Within r2SCAN ΔSCF, a hydroxyl's O at interstitial H (charge -1; with two electrons trapped on metals) in amorphous In-Ga-Zn oxide (In:Ga:Zn = 2:1:1) (remark: a learned potential made the glass; most sites may ionize in a larger cell; some sites aren't minima in HSE06; most sites include a lasting rearrangement of the glass; most sites are probably less stable than at charge +1) is found to have a 1σ of the O 1s CLS (N = 27 sites) of 0.58 eV. Within r2SCAN+rVV10//rev-vdW-DF2, CHOH adsorbed on Rh(111) precovered with 6.0 CO per nm² (1.01 nm² cell) (remark: the same calculation in rev-vdW-DF2 missed its lab check on clean surfaces; the slab's lower magnetic state isn't used) is found to have a formation energy E$_f$ with respect to gaseous CH$_4$, H$_2$O and H$_2$ of 1.01 eV and a change in adsorption energy relative to the clean surface (positive = weaker binding) of -0.27 eV. Within LAK on r2SCAN geometries, bulk InAs (F-43m) in which 1.56% of the arsenic sites are occupied by germanium (impurity density 2.8×10²⁰ cm⁻³) (periodic impurity array (q = 0), undoped r2SCAN+rVV10 latt. params., w/o SOC) (remark: not checked against measurements) is found to have a dopant-induced VB edge shift (host-core reference) of 0.084 eV, a retained spectral weight at the valence band maximum (VBM) of 88 %, a Ge character of the VBM of 6.1 %, a host-core-aligned shift of the conduction band minimum (CBM) with doping of 0.037 eV, an unfolded spectral weight of the conduction band minimum of 99 % and a Ge-projected weight of the conduction-band edge of 0.7 %. Within DFT (r2SCAN), Re impurity at the Σ7 (21$\bar{3}$0)[0001] symmetric tilt grain boundary in hexagonal close-packed Ru (substitutional at a Ru site 0.6 Å from the GB plane, one solute per 0.61 nm²) (remark: this method missed its lab check) is found to have a segregation energy ΔE$_{seg}$ from a bulk Ru substitutional site (negative if bound) of -0.06 eV.